Computed values

When the recoil ejection of TiO from the surface of initially bare TiN(100), with N replaced by 2 O at 8.4 per nm² (whole TiO group kicked away from the surface along its normal, ligands shared with neighbours included, 3 Ti-O and 1 O-Ti surface bonds, Ti 0.61 Å below the topmost atom, 0.71 nm² slab cell at 0 K, single trajectory, 13.89 eV recoil) is calculated with r²SCAN molecular dynamics, the net rise of the TiO over the first 8.35 fs is 0.53 Å, the net rise of the TiO over the first 17.56 fs is 1.05 Å, the net rise of the TiO over the first 27.3 fs is 1.56 Å, the net rise of the TiO over the first 37.92 fs is 2.03 Å, the net rise of the TiO over the first 52.74 fs is 2.57 Å and the net rise of the TiO over the first 68.64 fs is 3.01 Å.